Simulation summary

r²SCAN+rVV10 gives the (010) SiC2H4F4 surface (No. 2) a surface energy of 0.09 J/m2.

r²SCAN+rVV10 gives the (010) CsCdZn3Ga3Al2Te3Se9 surface (No. 1) (remark: may be polar) a surface energy of 0.73 J/m2.